Simulation summary

Crystal & Space group & Case & Method & Remark & Result \\
\hline
Ga₅PAs₂Sb₂ & I4̄m2, #119 & (100) surface plane, 4.1 Å film & HSE06 & - & ionisation energy 5.2 eV \\
Ca2FeReO6 & P21/c & (010) surface, 11.1 Å film & LDA & doubtful & maximum spin magnetic moment on a single atom 3.385 Bohr magnetons \\
Au5Sb3 & Pmm2 & Pb substituting for Sb (site 1 of 3), 1 in 12 & optB88-vdW & doubtful & N(E) within ~0.4 eV of EF 0.362 states/eV per atom \\
AuAlS₂ & P2/c, #13 & (010) surface plane, 7.1 Å film & r2SCAN+rVV10 & - & surface formation energy 0.4 J m-2 \\
Hf₆C & P3̄1m, #162 & B_C, 1 in 4 & r2SCAN & - & a-axis lattice constant 5.607 Å; c-axis length 5.223 Å; average nearest-neighbor distance at the 6-coordinate dopant site 2.311 Å; atomic volume change ΔΩ/Ω0 0.771 % \\
MnFe₃N₄ & I4̄2m, #121 & Co_Mn, 1 in 4 & PBEsol & - & N(E) within ~0.4 eV of EF 0.750 states/eV per atom \\
Rh₂Ni₃ & R3̄m, #166 & - & PBEsol & - & lowest zone-center optical phonon frequency (negative if imaginary) 77.31 cm^-1 \\
LiBaOH & P4/nmm, #129 & - & DSH & - & computed widest gap in the density of states around EF 4.295 eV; computed energy separation between the highest filled and lowest empty states 4.295 eV \\
rhombohedral holmium oxyfluoride & - & (0001) surface plane, 12.5 Å film & PBEsol & - & maximum spin magnetic moment on a single atom 3.859 Bohr magnetons \\
HfTa₂N & P4/nmm, #129 & Zr_Hf, 1 in 8 & r2SCAN & - & N(E) within ~0.4 eV of EF 0.631 states/eV per atom \\
In2GaPSb2 & I-4m2 & neutral Ga-on-Sb antisite, 30-atom cell & mBEEF & - & computed energy separation between the highest filled and lowest empty states 0.000 eV \\
BaHfSe₃ & Cmcm, #63 & (001) surface plane, 7.8 Å film & HISS & - & ionisation energy 5.2 eV \\
Nb₄Ru & C2/m, #12 & (100) surface plane, 12.9 Å film & HSE06 & - & N(E) within ~0.2 eV of EF 0.725 states/eV per atom \\
Ba₂MgAg₂ & P4/mbm, #127 & V_Mg⁰, 30-atom cell, from the pure elements & PBEsol & - & formation energy 0.6 eV \\
MgHgS2 & Pna21 & - & r2SCAN & - & volume per atom 24 A^3/atom \\
RhSbSe & P2₁3, #198 & Ge_Sb, 1 in 16 & r2SCAN & - & a-axis lattice constant 6.210 Å; average nearest-neighbor distance at the 4-coordinate dopant site 2.539 Å; atomic volume change ΔΩ/Ω0 -0.646 % \\
Ti₅Te₈ & C2/m, #12 & V_Te⁰ (site 2 of 3), 26-atom cell & r2SCAN & - & N(E) within ~0.4 eV of EF 0.857 states/eV per atom \\
Te₂As₂S & R3̄m, #166 & freestanding sheet, 2 layers & r2SCAN+rVV10 & - & ionisation energy 4.9 eV \\
MgYPdAu & F-43m & (110) surface, 4.8 Å film & PBEsol & - & work function φ 3.2 eV \\
YRh2GaSi & P4/nmm & (100) surface, 6.1 Å film & HISS & - & N(E) within ~0.2 eV of EF 0.286 states/eV per atom \\
LaGa₂Al₄ & Cmmm, #65 & - & r2SCAN & - & volume per atom 19 A^3/atom \\
Na₂Tl₆TeBr₇ & Cm, #8 & middle pair & PET-MAD-S 1.6 (machine-learned potential) & - & binding energy Eb of the defect pair (negative for attraction) -0.172 eV \\
Sr₂Pt₄Zn₃Ga & C222, #21 & Au_Zn (4-fold site), 1 in 9 & PET-OMAD-S (machine-learned potential) & - & substitutional energy 0.6 eV \\
NbNi₂Zn₃ & P4/mmm, #123 & Al_Ni, 1 in 8 & PBEsol & - & N(E) within ~0.4 eV of EF 0.557 states/eV per atom \\
Ga₇AlAs₂Sb₆ & Pm, #6 & V_Sb⁰ (site 2 of 6), 32-atom cell, from the pure elements & vdW-DF-cx & doubtful: it includes the strain energy of another functional's geometry & formation energy 2.1 eV \\
Zr₃CAs & Cmcm, #63 & (110) surface plane, 13.3 Å film & HSE06 & - & work function φ 3.4 eV \\
hexagonal gadolinia & P3̄m1, #164 & Ce_Gd, 1 in 12 & r2SCAN & doubtful: it includes the strain energy of another functional's geometry & substitutional energy 0.2 eV \\
Pb7S6Te & R-3m & - & PBEsol & - & K0 57 GPa \\
LiCdTi₂Al₂Ga₂ & Fmm2, #42 & - & r2SCAN+SOC & doubtful: it includes the strain energy of another functional's geometry & formation enthalpy -0.3 eV/atom \\
ScCoPtGa & F4̄3m, #216 & (110) surface plane, 6.5 Å film & r2SCAN & doubtful: it includes the strain energy of another functional's geometry & surface formation energy 1.6 J m-2 \\
InBiSe₂ & R3̄m, #166 & (101̄0) surface plane, 8.5 Å film & r2SCAN & - & computed minimum direct band gap 0.556 eV \\
L12 ScGa₃ & - & - & HSE06 & doubtful & N(E) within ~0.4 eV of EF 0.294 states/eV per atom \\